Calculated properties

According to PBEsol, Al4NPAs2 (P-42m) (2 GPa) has a cell length a of 5.238 Å, a c lattice constant of 5.256 Å, a D_calc of 3.487 g/cm³, a mean nearest-neighbour distance of 2.133 Å and an Al-site bond distance averaged over the first neighbor shell of 1.983 Å.
At the PBEsol level, B2 AgBr (remark: doubtful) shows a D(E) averaged from about 0.2 eV below to about 0.2 eV above EF of 0.021 states/eV per atom.
According to PBEsol, AlSc2Ga3N6 (P3m1) (uniaxially strained by +2% along [0001]) has an average strain perpendicular to the loading direction of -0.302 %.
According to LDA, RuNbCN (P-6m2) has a D(E) averaged from about 0.2 eV below to about 0.2 eV above EF of 0.739 states/eV per atom and a Fermi-surface average of vF of 3.872 10⁵ m/s.